Calculated properties

Q: What does GGA-PBEsol give for a neutral native Li interstitial (Liᵢ) in Li₂Si (space group R3̄m, #166) (periodic cell with 24 atoms)?
A: The average DOS within approximately ±0.4 eV of the Fermi level is 0.202 states/eV per atom.

Task: estimate the LDA result for P replacing O (P_{O}) in rutile ruthenia (substituted fraction x = 1/16).
Answer: average DOS within approximately ±0.4 eV of the Fermi level 0.660 states/eV per atom

Q: What does r²SCAN+rVV10 give for ordered TaWSe₂.₅Te₁.₅ (space group P3m1, #156) (remark: doubtful)?
A: The average DOS within approximately ±0.4 eV of the Fermi level is 0.422 states/eV per atom.

Q: What does GGA-PBEsol give for Nb replacing Ti (Nb_{Ti}) in Au₄Ti (space group C2/m, #12) (substituted fraction x = 1/6) (remark: doubtful)?
A: The average DOS within approximately ±0.4 eV of the Fermi level is 0.570 states/eV per atom.

Q: What does r²SCAN give for Al₂NbTi₄C₃ (space group R3m, #160)?
A: The average DOS within approximately ±0.4 eV of the Fermi level is 0.326 states/eV per atom.

Task: estimate the LDA result for Au replacing Cu (Au_{Cu}) in CuBa₂HgO₄ (space group P4/mmm, #123) (substituted fraction x = 1/4).
Answer: average DOS within approximately ±0.4 eV of the Fermi level 0.125 states/eV per atom

Task: estimate the SCAN result for Si₆C₅Sn (space group Pmm2, #25).
Answer: average DOS within approximately ±0.4 eV of the Fermi level 0.100 states/eV per atom

Q: What does GGA-PBEsol give for Li replacing Ca (Li_{Ca}) in NiCa₂H₄ (space group Cmmm, #65) (substituted fraction x = 1/8)?
A: The average DOS within approximately ±0.4 eV of the Fermi level is 0.279 states/eV per atom.

Q: What does vdW-DF-cx give for Bi₂ZnAlCu₁₂ (space group P6̄m2, #187)?
A: The average DOS within approximately ±0.4 eV of the Fermi level is 0.306 states/eV per atom.

Q: What does r²SCAN+rVV10 give for Ir₃PdSi₈ (space group Cmmm, #65)?
A: The average DOS within approximately ±0.4 eV of the Fermi level is 0.253 states/eV per atom.

Q: What does GGA-PBEsol give for a neutral C vacancy defect (Vac_{C}) in Ti₂Hf₂CN₃ (space group R3̄m, #166) (periodic cell with 32 atoms)?
A: The average DOS within approximately ±0.4 eV of the Fermi level is 0.316 states/eV per atom.

Task: estimate the GGA-PBE result for lanthanum titanium trioxide (space group I4/mcm, #140).
Answer: average DOS within approximately ±0.4 eV of the Fermi level 0.476 states/eV per atom

Q: What does GGA-PBEsol give for InZr₂N (space group P6₃/mmc, #194)?
A: The average DOS within approximately ±0.4 eV of the Fermi level is 0.398 states/eV per atom.

Task: estimate the r²SCAN+SOC result for Pd₃La₃As₄ (space group I4̄3d, #220).
Answer: average DOS within approximately ±0.4 eV of the Fermi level 0.752 states/eV per atom

Task: estimate the GGA-PBEsol result for a neutral H interstitial in GeSi5C5Sn (space group P3m1) (36-atom cell) (remark: doubtful: the cells may differ in a second way, such as a distortion that only some of them made, so their differences needn't come from the stated change).
Answer: average DOS within approximately ±0.4 eV of the Fermi level 0.078 states/eV per atom

Task: estimate the GGA-PBE result for MoRu (space group P-6m2).
Answer: average DOS within approximately ±0.4 eV of the Fermi level 0.936 states/eV per atom

Task: estimate the optB88-vdW result for Sb replacing S (Sb_{S}) (next to 3 Nb) in WNbS₄ (space group P6̄m2, #187) (doped with 25% antimony).
Answer: average DOS within approximately ±0.4 eV of the Fermi level 0.255 states/eV per atom

Task: estimate the PBE+D3(BJ) result for Ge replacing Sb (Ge_{Sb}) in SbVS₄ (space group P6̄m2, #187) (substituted fraction x = 1/4).
Answer: average DOS within approximately ±0.4 eV of the Fermi level 0.538 states/eV per atom, spin polarization near the Fermi level -13.11 % and maximum local spin moment 0.532 μ_B

Task: estimate the r²SCAN result for As substituting for Pb (next to 1 C) in a sheet of Pb3Si2C3 (16.7% As).
Answer: average DOS within approximately ±0.4 eV of the Fermi level 0.171 states/eV per atom

Task: estimate the LDA result for Ge substituting for As in InGaAsSb (space group R3m) (1 in 7).
Answer: average DOS within approximately ±0.4 eV of the Fermi level 0.138 states/eV per atom

Q: What does GGA-PBEsol give for a neutral Mo vacancy defect (Vac_{Mo}) (site 1 of 2) in molybdenum mononitride (space group P6₃/mmc, #194) (biaxially strained by -0.8% in the (0001) plane, cell of 32 atoms)?
A: The average DOS within approximately ±0.4 eV of the Fermi level is 0.374 states/eV per atom.

Q: What does LDA give for NiCoMn₂ (space group Pmmm, #47)?
A: The average DOS within approximately ±0.4 eV of the Fermi level is 1.520 states/eV per atom.

Task: estimate the GGA-PBE result for tungsten mononitride (space group P6₃mc, #186).
Answer: average DOS within approximately ±0.4 eV of the Fermi level 0.655 states/eV per atom

Task: estimate the GGA-PBEsol result for GaScZr₅Te₂ (space group Amm2, #38).
Answer: average DOS within approximately ±0.4 eV of the Fermi level 0.542 states/eV per atom and mixing enthalpy with respect to P6̄2m Sc₆GaTe₂ and P6̄2m Zr₆GaTe₂ -21.06 meV per atom

Task: estimate the rev-vdW-DF2 result for vanadium replacing Mo in MoTiTe₄ (space group P6̄m2, #187) (substituted fraction x = 1/4).
Answer: average DOS within approximately ±0.4 eV of the Fermi level 0.595 states/eV per atom

Q: What does LDA give for fcc platinum?
A: The average DOS within approximately ±0.4 eV of the Fermi level is 1.563 states/eV per atom.

Q: What does LDA give for O replacing N (O_{N}) (site 3 of 3) in Sc₅YN₆ (space group P3̄m1, #164) (doped with 4.17% oxygen) (remark: doubtful)?
A: The average DOS within approximately ±0.4 eV of the Fermi level is 0.057 states/eV per atom.

Task: estimate the GGA-PBE result for a neutral Cl vacancy defect (Vac_{Cl}) in In₂Pd₃PCl (space group R3m, #160) (periodic cell with 28 atoms).
Answer: average DOS within approximately ±0.4 eV of the Fermi level 0.437 states/eV per atom

Task: estimate the r²SCAN result for Bi replacing S (Bi_{S}) in Cd₃S₂Se (space group P3̄m1, #164) (doped with 5.56% bismuth).
Answer: average DOS within approximately ±0.4 eV of the Fermi level 0.131 states/eV per atom

Q: What does r²SCAN give for PtNi3Si4 (space group Pm)?
A: The average DOS within approximately ±0.4 eV of the Fermi level is 0.270 states/eV per atom.

Task: estimate the GGA-PBEsol result for ReMo₃ (space group Pm3̄n, #223).
Answer: average DOS within approximately ±0.4 eV of the Fermi level 0.795 states/eV per atom

Task: estimate the MS2 result for a sheet of HfSeTe (remark: doubtful).
Answer: average DOS within approximately ±0.4 eV of the Fermi level 0.168 states/eV per atom